Simulation summary

α-cristobalite SiO₂(101) surface with a single-silanol density of 4.9 nm⁻², reaction O-InMe2* + H2O → O-InMe(OH)* + CH4 (co-reactant's ligand exchange; following O-H* + InMe3 → O-InMe2* + CH4; the grafted In is bonded to one O and one OH of the surface), 1.63 nm² slab cell / transition-state theory on r²SCAN+rVV10 (remark: this method missed its lab check on barriers) / log10 of the rate constant of crossing the barrier in s⁻¹ (from the adsorbed state, 300 °C) 4.7 / log10 of the rate constant of crossing the barrier in s⁻¹ (from the adsorbed state, 400 °C) 6.0
gas-phase reaction Zr(N(CH3)2)3Cp → Zr(N(CH3)2)3 + Cp / RPBE//PBE0-D3(BJ) (remark: not checked against measurements) / reaction enthalpy at 298 K 306.1 kJ/mol